Within transition-state theory on rev-vdW-DF2//r²SCAN+rVV10, the reaction N-H* + MoOCl4 → N-MoOCl3* + HCl on Si(100)-(2×1), with one NH2 and one H on each dimer, and every NH2 on the same side of the row (1.18 nm² cell, gas at 10 Pa) (remark: not checked against measurements; the adsorbed by-product has given its proton to another atom) is found to have an Arrhenius desorption energy E_des of the gaseous product, T = 250 °C of 1.03 eV and a log10 of the first-order rate constant for desorption of the gaseous product in s⁻¹ at 250 °C of 7.1.
The reaction N-[C6H12BO2]* + HfCl4 → N-HfCl3* + [C6H12BO2]Cl at a full inhibitor layer of pinacolborane (bound by HBpin + H* → BC6H12O2* + H2; 1.7 per nm²) on amorphous Si3N4 surface with 4.3 NH2 nm⁻² and 4.3 NH nm⁻² (slab cell with a surface area of 1.16 nm²) was studied in optB88-vdW//r²SCAN+rVV10 (remark: not checked against measurements; an unconfirmed saddle; its edge-sharing tetrahedra may be unusually reactive; one patch of a glass that a learned potential made; the slab has a lower form), where its energy of the transition state with respect to the separated reactants equals 0.07 eV and its barrier height measured from the adsorbed state equals 1.69 eV.
The reaction HfI4 → HfI3* + I* at a full inhibitor layer of bis(dimethylamino)dimethylsilane (bound by SiMe2(NMe2)2 → SiC6H17N2* + ½ H2; 1.9 per nm²), less one molecule per cell, on pristine Ru(0001) (1.57 nm² slab cell, gas phase at 10 Pa) was studied in transition-state theory on r²SCAN+rVV10 (remark: not checked against measurements; from a constrained structure, not a true saddle; no saddle was found; the product can fall back, so it assumes a further step that takes 1 s; with estimated vibrations), where its log10 of the net turnover frequency in s⁻¹ at 150 °C, neglecting competing reactions equals 2.3, its log10 of the net turnover frequency in s⁻¹ at 250 °C, neglecting competing reactions equals 2.0 and its log10 of the net turnover frequency in s⁻¹ at 350 °C, neglecting competing reactions equals 1.8.
The reaction Ru(EtCp)(NC4H4) → C11H12NRu* + H* (by C-H scission, on the surface's metal atoms; Ru(EtCp)(NC4H4) = (ethylcyclopentadienyl)(pyrrolyl)ruthenium) at a full inhibitor layer of butanethiol (bound by BuSH → C4H9S* + ½ H2; 5.6 per nm²) on TiN(100) (clean surface) (slab cell with a surface area of 1.78 nm²) was studied in optB88-vdW//r²SCAN+rVV10 (remark: not checked against measurements; a structure isn't fully relaxed; from a constrained structure, not a true saddle; the inhibitors move aside, over an unknown barrier; the reference layer relaxed to a lower form), where its energy of the transition state with respect to the separated reactants equals 5.78 eV and its increase in TS energy caused by the inhibitor, relative to the uninhibited surface, each at its best site equals 6.36 eV.
Within transition-state theory on r²SCAN+rVV10, the reaction MoF5* + H2 → MoHF4* + HF on amorphous WO3 with 4.1 OH per nm² (a model of tungsten's native oxide), carrying the product of MoF6 → MoF5* + F* (1.46 nm² cell, gas at 10 Pa) (remark: not checked against measurements; a higher saddle may lie on the way; an unconfirmed saddle; one patch of a glass that a learned potential made; the precursor's own reaction is doubtful) is found to have a log10 of the net turnover frequency in s⁻¹ at 150 °C, neglecting competing reactions of -16.2, a log10 of the net turnover frequency in s⁻¹ at 250 °C, neglecting competing reactions of -12.7, a log10 of the net turnover frequency in s⁻¹ at 350 °C, neglecting competing reactions of -10.3 and a log10 of the net turnover frequency in s⁻¹ at 450 °C, neglecting competing reactions of -8.5.
Within r²SCAN+rVV10, the reaction MoO2Cl2 → MoOCl2* + O* at a full inhibitor layer of butanethiol (bound by BuSH → C4H9S* + ½ H2; 6.1 per nm²) on pristine W(110) (slab cell with a surface area of 1.48 nm²) (remark: not checked against measurements; the inhibitors move aside, over an unknown barrier) is found to have a reaction energy before product desorption, relative to the separated reactants of -3.27 eV.
Within ωB97M-V//r²SCAN+rVV10, the reaction Mo(CO)6 → Mo(CO)5* + CO on hydroxylated monoclinic HfO2(-111), with 2.3 terminal OH and 2.3 bridging OH per nm² (1.31 nm² cell) (remark: not checked against measurements) is found to have a reaction energy before product desorption, relative to the separated reactants of -0.77 eV, a ΔE_rxn (separated reactants → separated products) of -0.18 eV and a product desorption energy of 0.59 eV.
The reaction Ge-H* + MoOCl4 → Ge-MoOCl3* + HCl on Si0.5Ge0.5(100)-(2×1):H (1 H per dimer atom) (1.22 nm² slab cell, gas phase at 10 Pa) was studied in transition-state theory on rev-vdW-DF2//r²SCAN+rVV10 (remark: this method missed its lab check on sticking probabilities; an electron probably moves on adsorption; one random arrangement of the alloy; with estimated vibrations), where its log10 of the net turnover frequency in s⁻¹ at 150 °C, neglecting competing reactions equals -0.3, its log10 of the net turnover frequency in s⁻¹ at 250 °C, neglecting competing reactions equals -0.2, its log10 of the net turnover frequency in s⁻¹ at 350 °C, neglecting competing reactions equals -0.1 and its log10 of the net turnover frequency in s⁻¹ at 450 °C, neglecting competing reactions equals 0.0.
The reaction O-[C10H23Si]* + MoO2Cl2 → O-MoOCl2(O[C10H23Si])* at a full inhibitor layer of (dimethylamino)dimethyl(octyl)silane (bound by SiMe2(nOct)(NMe2) + H* → SiC10H23* + C2H7N; 2.8 per nm²), less one molecule per cell, on amorphous SiO2 with 4.1 OH per nm² (1.45 nm² cell, gas at 10 Pa) was studied in transition-state theory on HSE06-D3(BJ)//r²SCAN+rVV10 (remark: not checked against measurements; one patch of a glass that a learned potential made; the reference layer relaxed to a lower form; the slab has a lower form; with estimated vibrations), where its log10(k/s⁻¹) from the adsorbed state at 400 °C equals -1.4.
Within r²SCAN+rVV10, the reaction C5H4N* + H2 → pyridine + H* at a full inhibitor layer of pyridine (bound by pyridine → C5H4N* + H*; 3.8 per nm²) on bare C54-TiSi2(001) (1.57 nm² cell) (remark: this method missed its lab check on layers' densities and losses; a higher saddle may lie on the way; other bonds change too; the slab has a lower form) is found to have a barrier height measured from the adsorbed state of 1.33 eV and an energy of the transition state with respect to the separated reactants of 1.19 eV.
The reaction Ru(EtCp)2 → C14H17Ru* + H* (by C-H scission; Ru(EtCp)2 = bis(ethylcyclopentadienyl)ruthenium) at a full inhibitor layer of aniline (bound by aniline → C6H6N* + H*; 2.7 per nm²) on NiSi(010) (bare, space group Pnma, shortest axis b) (1.13 nm² slab cell, gas phase at 10 Pa) was studied in transition-state theory on optB88-vdW//r²SCAN+rVV10 (remark: not checked against measurements; from a constrained structure, not a true saddle; the slab has a lower form; the top may be a constrained point on the way into the layer; with estimated vibrations), where its Arrhenius activation energy of the surface reaction starting from the adsorbed state at 250 °C equals 1.74 eV, its log10(k/s⁻¹) from the adsorbed state at 250 °C equals -3.8, its log10(k_−1/s⁻¹) for the reverse step at 250 °C equals -1.3 and its log10 of the probability of reaction per gas-surface collision at 250 °C equals -11.2.
Within r²SCAN+rVV10, the reaction C6H15OSi* + H2 → C6H16OSi + H* at a full inhibitor layer of butyl(dimethylamino)dimethylsilane (bound by SiMe2(nBu)(NMe2) + H* → SiC6H15* + C2H7N; 2.7 per nm²) on amorphous Al2O3 with 7.2 OH/nm² (slab cell with a surface area of 1.11 nm²) (remark: one patch of a glass that a learned potential made; the slab has a lower form) is found to have a H–Al bond length of the newly formed bond in the product of 1.63 Å.
Within transition-state theory on optB88-vdW//r²SCAN+rVV10, the reaction O-H* + MoO2Cl2 → O-MoO2Cl* + HCl at a full inhibitor layer of pyridine (bound by pyridine → C5H4N* + H*; 2.0 per nm²) on native oxide of molybdenum, modeled as amorphous MoO3 with 4.1 OH per nm² (1.46 nm² slab cell, gas phase at 10 Pa) (remark: not checked against measurements; a structure isn't fully relaxed; from a constrained structure, not a true saddle; its electronic state is in doubt; one patch of a glass that a learned potential made; with estimated vibrations) is found to have an Arrhenius activation energy of the surface reaction starting from the adsorbed state at 400 °C of 0.74 eV and a log10(k/s⁻¹) from the adsorbed state at 400 °C of 7.2.
Within r²SCAN+rVV10, the reaction Mo(C6H6)* + H2 → MoH(C6H6·H)* on Mo(C6H6)2-treated amorphous TiO2 (4.1 OH/nm², Mo(C6H6) adsorbed, C6H6 released) (slab cell with a surface area of 1.46 nm²) (remark: one patch of a glass that a learned potential made; the precursor's own reaction is doubtful; the reference surface relaxed to a lower form) is found to have a q_Bader of the reacting Mo atom at the transition state of 1.39 e and a q_Bader of the reacting C atom at the transition state of -0.08 e.
Within optB88-vdW//r²SCAN+rVV10, the reaction C2H5O* + H2O → EtOH + OH* at a full inhibitor layer of ethanol (bound by EtOH + OH* → C2H5O* + H2O; 4.5 per nm²) on hydroxylated monoclinic ZrO2(-111), with 4.5 bridging OH per nm² (1.33 nm² cell) (remark: r2SCAN+rVV10 missed its lab check on layers' densities and losses) is found to have a reaction energy before product desorption, relative to the separated reactants of -0.31 eV.
The reaction MoO2(acac)2 → C10H13MoO6* + H* (by C-H scission, with the H going to the surface's N; MoO2(acac)2 = bis(acetylacetonato)dioxomolybdenum) on distorted cubic TaN(100), bare (1.54 nm² slab cell, gas phase at 10 Pa) was studied in transition-state theory on r²SCAN+rVV10 (remark: this method missed its lab check on sticking probabilities; a structure isn't fully relaxed; crowded by its periodic images; other bonds change too; the adsorbed molecule has a nearly broken bond; the ideal slab's distortion is peculiar to this cell; with estimated vibrations), where its lg(A/s⁻¹) for the forward reaction of the adsorbed reactant, T = 250 °C equals 12.3 and its log10(k/s⁻¹) from the adsorbed state at 250 °C equals 5.2.
Within transition-state theory on r²SCAN+rVV10, tricarbonyl(1,3-cyclohexadiene)ruthenium adsorbed on a full inhibitor layer of 3-hexyne (bound by hexyne → C6H9* + ½ H2; 2.7 per nm²) on pristine Cu(111) (1.48 nm² slab cell, gas phase at 10 Pa) (remark: not checked against measurements; with estimated vibrations) is found to have a log10(θ) at adsorption-desorption equilibrium for the intact molecule, 250 °C, reactions ignored of -9.9.
Within r²SCAN+rVV10, H2O adsorbed on a full inhibitor layer of (dimethylamino)trimethylsilane (bound by SiMe3(NMe2) + H* → SiC3H9* + C2H7N; 2.5 per nm²) on amorphous RuO2 film on Ru(0001) bearing 3.8 OH/nm² (model of the native oxide on Ru) (slab cell with a surface area of 1.57 nm²) (remark: one patch of a glass that a learned potential made) is found to have a minimum O(molecule)–Ru(surface) distance of 2.13 Å, a minimum H(molecule)–O(surface) distance of 1.49 Å, a maximum fractional increase in the molecule's O-H bond length upon adsorption of 6 % and a Bader charge of the adsorbate of 0.11 e.
Within r²SCAN+rVV10, the reaction HfCl4 → HfCl3* + Cl* at a full inhibitor layer of pyridine (bound by pyridine → C5H4N* + ½ H2; 4.2 per nm²) on pristine Pt(111) (slab cell with a surface area of 1.67 nm²) (remark: the inhibitors move aside, over an unknown barrier) is found to have a length of the reacting Hf–Cl bond in the transition-state structure of 3.20 Å and a length of the reacting Cl–Pt bond in the transition-state structure of 2.48 Å.
Within r²SCAN+rVV10, the reaction [C6H5N]H* + Hf(NMe2)4 → [C6H5N]Hf(NMe2)3* + HNMe2 (Hf(NMe2)4 = tetrakis(dimethylamido)hafnium) at a full inhibitor layer of aniline (bound by aniline + OH* → C6H6N* + H2O; 3.3 per nm²) on hydroxylated hexagonal La2O3(0001) (10.0 OH/nm²) (slab cell with a surface area of 1.20 nm²) (remark: not checked against measurements; other bonds change too; the slab has a lower form; the surface has many forms, and lower ones may exist) is found to have a reaction energy before product desorption, relative to the separated reactants of 0.81 eV and a ΔE_rxn (separated reactants → separated products) of 0.56 eV.